Crystal & Space group & Method & Result \\
\hline
Ga$_2$Ca$_2$O$_5$ & Ima2, orthorhombic & r²SCAN & ion-clamped dielectric constant (r²SCAN) 3.62 \\
CsCl-type ZnY & - & linear response in PBEsol & λ$_e$-ph 0.71 \\
KBa$_{4}$Zn$_{2}$Al$_{3}$Bi & No. 187 & GGA-PBEsol & net magnetic moment μ 0.0 μ_B/atom \\
half-Heusler PtScSb & - & r²SCAN+rVV10, averaged at 300 K & ⟨m$_h$*⟩ 0.35 m_0 \\
V$_3$Fe$_3$AsSe$_3$ & R3m, rhombohedral & r²SCAN & mass density 6.18 g/cm3; energy relative to the most stable decomposition products 342 meV/atom; cohesive energy (E$_{coh}$) 4.16 eV per atom; density of states at the Fermi energy 0.37 per eV per atom \\
TaZr$_2$CN$_2$ & R3m, rhombohedral & PBEsol, fully quasi-harmonic & average linear CTE at 300 K from full quasi-harmonic PBEsol calculations 5.5 ×10⁻⁶ K⁻¹ \\
MoCoP & P4/nmm & GGA-PBEsol & E$_f$ -0.6 eV per atom \\
Zn$_5$TmLi$_3$ & P$\bar{3}$m1, trigonal & r²SCAN, Reuss's bound at 300 K & Reuss bulk modulus K$_R$ at 300 K (r2SCAN) 52.4 GPa \\
K2BaPt3P3 & P-6m2 & r²SCAN & lowest plasma energy ħω_p over all polarisations 0.12 eV; solar absorptance of a flat surface 46 %; plasmonic FOM (−Re ε/Im ε) at 532 nm 1.20; reflectance R at λ = 532 nm 60 %; visible light transmittance of a film 10 nm thick 62 %; polarization contrast in reflectance at 532 nm 59 points \\
InNa$_2$O$_2$F & P6$_3$/mmc, hexagonal & r²SCAN & bulk modulus B$_0$ 86 GPa \\
GaAlN2 & P3m1 & r²SCAN & net magnetic moment μ 0.0 μ_B/atom \\
Zn(OH)Br & Pna21 & r²SCAN & electronic part of the relative permittivity (ε$_{el}$) 3.10 \\
CsPbIBr2 & Imma & HSE06+D3 & E$_f$ -1.3 eV per atom \\
BeLi$_2$Ge & R3m, rhombohedral & GGA-PBEsol & volume per atom 14 Å³/atom \\
LaFrO$_2$ & I$\bar{4}$2d, tetragonal & HSE06, of the electrons alone, at long wavelengths & Δn 0.028; optical index n 1.780 \\
Ba$_2$P & Pnma, orthorhombic & r²SCAN & volume per atom 35 Å³/atom \\